| Crystal | Space group | Case | Method | Largest local spin magnetic moment μ_spin [μ_B] |
|---|---|---|---|---|
| (001) alpha-O4TeV surface | P21/c | d_slab = 12.1 Å | r²SCAN | 0.847 |
| AmBrO | - | isolated sheet | PBEsol | 5.304 |
| Ca3AsP2 | P-62m | Si substituting for As, 1 in 6 | B3PW91 | 0.113 |
| Ga2B4As3Sb3 | P3m1 | neutral As vacancy (next to 1 B), 36-atom cell | r²SCANh | 0.318 |